According to PBEsol ΔSCF on r2SCAN+rVV10 geometries, a surface Ga atom (bonded to 4 O, and to Cl of the adsorbate; 2.3 Å below the adsorbate-free surface's top heavy atom) beside the adsorbed product of the step O-H* + O-ZrCl3* → (O)2ZrCl2* + HCl (earlier: ZrCl4 binds at O-H and loses Cl as HCl) on amorphous InGaZnO₄ surface at a coverage of 6.9 OH per nm² (areal coverage of 0.86 per square nanometer) (remark: its lab check passed, but had no case like this; one small patch, and a learned potential made the glass; the surface is metastable, as it has a lower form; the product may have lower forms) has a ΔBE(Ga 2p3/2) vs. the substrate peak of 0.37 eV.